Compound	Case	Functional	Remark	Result
amorphous In-Ga-Zn oxide (In:Ga:Zn = 1:4:1)	O atom (bonded to 3 Ga and 1 Zn at 1.86 to 2.26 Å), defect-free, quenched sample 3	r²SCAN with semicore states	such values missed their lab check; a learned potential made the glass	nuclear quadrupole coupling constant C_Q of ¹⁷O 3.43 MHz
In-Zn-O in the amorphous phase (In:Zn at. ratio 1:5)	O atom (bonded to 1 In and 2 Zn; to 1 In and 3 Zn without the defect; 2.26 Å from the defect) at an O vacancy holding one H (charge +1; as H on metal; the missing O was bonded to 1 In and 3 Zn; nearest metals Zn at 2.1 Å, Zn at 2.2 Å, Zn at 2.4 Å, In at 2.4 Å and Zn at 3.1 Å)	r²SCAN	such values missed their lab check; a learned potential made the glass	nuclear quadrupole coupling constant C_Q of ¹⁷O -3.76 MHz; EFG asymmetry parameter η 0.61